crystal & space group & method & remark & heat of formation [eV atom⁻¹] \\
\hline
Co1 Ge2 & I4/mcm, #140 & WC & - & -0.2 \\
Al5 Fe2 Ta1 Ti1 & Cm, #8 & PET-OMat-S (machine-learned potential) & - & -0.2 \\
C$_8$H$_6$N$_2$O$_2$Te$_4$ & P-1, #2 & r2SCAN+D4 & doubtful: it includes the strain energy of another functional's geometry & 0.0 \\
Al1 Li1 Se4 Zn2 & I-4, #82 & HSE06 & - & -1.0 \\
As6 O12 Os1 & R-3, #148 & MACE-MPA-0 (machine-learned potential) & doubtful: it includes the strain energy of another functional's geometry & -1.2 \\
VBBiO & P4/nmm & MS2 & doubtful: it includes the strain energy of another functional's geometry & -0.3 \\
Co1 Re3 & P6$_3$/mmc, #194 & r²SCAN & - & 0.0 \\
Ge6 Se3 Sn1 Te4 & R3m, #160 & r2SCAN+rVV10 & - & -0.1 \\
LiMg3Hf4Co6 & Pm & vdW-DF2 & - & -0.2 \\
Pb2LaTaO6 & R-3 & PBEsol & - & -2.4 \\
Ge4 Si1 & R-3m, #166 & PBEsol & - & 0.0 \\
Pd2 Zn3 & P-3m1, #164 & HSE06 & doubtful: it includes the strain energy of another functional's geometry & -0.5 \\
Ba4Pt & Pm-3m & r2SCAN+rVV10 & doubtful: it includes the strain energy of another functional's geometry & -0.4 \\
Al2 Co1 Fe1 Ir2 Nb2 & P-4m2, #115 & HSE06 & doubtful & -0.7 \\
Ca1 N3 Os1 & Cmcm, #63 & OFR2 & doubtful: it includes the strain energy of another functional's geometry & -0.2 \\
Ge2 Pt3 Si2 Zr1 & Pm, #6 & LDA & doubtful: it includes the strain energy of another functional's geometry & -0.5 \\